Computed values

compound  symmetry  method  formation energy [eV per atom]
C15 LaPt2  Fd-3m  hybrid DFT (HSE06)  -1.19
CeRhAs  Pnma  DFT (LDA)  -1.10
BaCuSF  P4/nmm  DFT-PBEsol  -2.10
marcasite-type RuAs<sub>2</sub>  -  vdW-DF-cx  -0.40